First-principles data

Calculations on Ti2Os in I4/mmm with DFT (r2SCAN) yield a net magnetic moment of 0.00 μB per atom.